Simulation summary

ScZrCu2 [P4mm] by HSE06 => density of electronic states g(E) within roughly 0.2 eV on either side of the Fermi level 0.740 states/eV per atom, average Fermi velocity 3.308 10⁵ m/s, Hill-averaged shear modulus G_H 41.76 GPa, E_VRH 109.5 GPa, second-order elastic constant C11 142.7 GPa, second-order elastic constant C12 65.78 GPa
ScAuTe3 [Cmc2_1] by HSE06+D3(BJ) => average volume per atom 25.9 A^3/atom
Li2MgCdBiSb [Pmm2] by LDA => largest normal-mode wavenumber at the simulation cell's Brillouin-zone center 316.2 cm^-1, ΔE_mix vs. P-4m2 Li2MgCdBi2 and P-4m2 Li2MgCdSb2 2.710 meV atom⁻¹
BaRuNiGe2 [I-4m2] by r²SCAN => ΔH_f -0.52 eV/atom